* Pd₂Ag₃Au₄ (C2/m, monoclinic): r2SCAN elastic constant (C11) 191 GPa, elastic constant (C12) 129 GPa, elastic constant (C13) 109 GPa, elastic constant (C22) 171 GPa, elastic constant (C23) 128 GPa, elastic constant (C33) 183 GPa
* La₃Pt₄Si₂ (C2/m, monoclinic): r2SCAN elastic constant (C44) 28.3 GPa, elastic constant (C55) 42.6 GPa, elastic constant (C66) 27.2 GPa, elastic constant (C15) -9.7 GPa, elastic constant (C25) -22.6 GPa, elastic constant (C35) -14.5 GPa
* SrGeS₃ (C2/m, monoclinic): r2SCAN+rVV10 elastic constant (C44) 26.8 GPa, elastic constant (C55) 30.3 GPa, elastic constant (C66) 16.2 GPa, elastic constant (C15) 8.5 GPa, elastic constant (C25) 1.3 GPa, elastic constant (C35) 11.3 GPa
* Bi₁₀Mo₃O₂₄ (C2, monoclinic): r2SCAN elastic constant (C11) 126 GPa, elastic constant (C12) 36.5 GPa, elastic constant (C13) 45.3 GPa, elastic constant (C22) 104 GPa, elastic constant (C23) 39.6 GPa, elastic constant (C33) 88.9 GPa